Calculated properties

DFT (LDA) gives the (001) surface of MnP-type PdSi in Pnma (6.0 Å film) a work function of 4.8 eV. DFT-HSE06 gives a (11-20) film of TaN (about 10 Å thick) (remark: doubtful: this k-mesh is coarse for a metal) a work function of 4.7 eV. DFT-r2SCAN predicts that dhcp aluminum(0001) in #194 (16.5 Å thick film) has a work function of 4.2 eV. In experiments on Al (phase not stated), the work function is 4.28 eV (polycrystal or average over low-index faces). DFT-PBE gives cubic RuRhAgAl(110) in #216 (4.4 Å thick film) a work function of 4.7 eV. DFT-PBE predicts that the (0001) surface of Pt2Ga3 in P-3m1 (21.0 Å film) has a work function of 4.4 eV. rVV10 predicts that tetragonal ordered Zr0.5Ti0.5N(110) in #123 (8.9 Å thick film) has a work function of 2.6 eV. optB86b-vdW predicts that a thin film exposing the (001) face of MoPt (~10 Å thick ({10-10} of the parent hexagonal lattice), outermost Pt replaced by Ag) has a work function of 5.1 eV. DFT-PBE gives orthorhombic W2MoSi6(110) in #69 (5.9 Å thick film) a work function of 4.8 eV. DFT-PBEsol gives orthorhombic AgCuNiSn(100) in #31 (6.5 Å thick film) a work function of 4.6 eV. DFT-r2SCAN predicts that a thin film exposing the (11-20) face of ZrB2 (zirconium diboride) (~8 Å thick, outermost Zr replaced by Hf) has a work function of 4.3 eV. vdW-DF-C09 gives B31 nickel monosilicide(001) (8.2 Å thick film) a work function of 4.3 eV. Experimentally, NiSi (Pnma) has a work function of 4.82 eV. DFT (LDA) predicts that rhombohedral NiHgAl4(11-20) in #166 (6.2 Å thick film) has a work function of 4.4 eV. DFT-PBEsol gives orthorhombic MnCoB4(110) in #25 (4.7 Å thick film) (remark: doubtful) a work function of 5.2 eV. DFT-PBE gives hexagonal BaPtSb(11-20) in #187 (9.2 Å thick film) a work function of 3.5 eV. DFT-PBE gives tetragonal Mg2Zn(101) in #139 (12.4 Å thick film) a work function of 3.7 eV. DFT-r2SCAN gives a two-dimensional (2D) nanosheet of orthorhombic ordered NbS1.5Te0.5 in #31 (N = 4 layers) (remark: doubtful) a work function of 5.9 eV. DFT-PBEsol predicts that tetragonal TiCoNiAl(110) in #99 (8.3 Å thick film) has a work function of 4.4 eV. DFT-PBE predicts that trigonal TaWN2(11-20) in #156 (9.2 Å thick film) has a work function of 3.7 eV. vdW-DF-C09 predicts that a neutral vacant Ga site (Va_Ga) in a sheet of ordered In0.5Ga0.5S0.5Se0.5 (supercell of 36 atoms) (remark: doubtful) has a work function of 5.7 eV. revPBE+D3(BJ) predicts that hcp lanthanum(10-10) in #194 (6.3 Å thick film) has a work function of 2.9 eV. Measurements on La (α, hexagonal, P63/mmc) find a work function of 3.5 eV. WC gives the (0001) surface of Mo3TlSe3 in P63/m (11.2 Å film) a work function of 4.6 eV. DFT (LDA) predicts that monoclinic AgAl5(001) in #10 (13.9 Å thick film) has a work function of 4.2 eV. DFT-PBEsol gives a sheet of HfZr3Sn4Te16 a work function of 5.2 eV. DFT (LDA) predicts that cubic MnNiAs(110) in #216 (6.0 Å thick film) has a work function of 4.5 eV. DFT (LDA) gives monoclinic PtPdSe2S2(001) in #14 (11.3 Å thick film) a work function of 4.9 eV. DFT-PBE gives the (001) surface of B19 MoIr in Pmma (9.7 Å film) a work function of 5.0 eV. DFT-PBEsol predicts that a (0001) film of TaSi2 (about 9 Å thick, with Sn for the outermost Si) has a work function of 3.9 eV. DFT-r2SCAN gives monoclinic Ag2CuSn(010) in #6 (20.6 Å thick film) a work function of 4.5 eV. rev-vdW-DF2 gives cubic TaTi(110) in #221 (11.6 Å thick film) a work function of 4.8 eV. PBE+D4 gives tetragonal LiAg3(100) in #139 (7.9 Å thick film) a work function of 3.8 eV. DFT-r2SCAN predicts that the (101) surface of Th2Al in I4/mcm (9.0 Å film) has a work function of 3.2 eV. revPBE+D3(BJ) predicts that monoclinic Li2Au5(100) in #12 (14.0 Å thick film) has a work function of 4.3 eV.